Simulation summary

RPBE on r2SCAN geometries predicts that vacancy-mediated Cr diffusion in ZrSi2 in No. 63 (on Zr's site, paired with a vacancy of Zr, axes c < a < b) has a m_Cr at the TS of 1.83 μB.

RPBE on r2SCAN geometries predicts that substitutional Cr on the Ti site in TiSi2 in No. 63 has a local magnetic moment on Cr of 1.63 μB.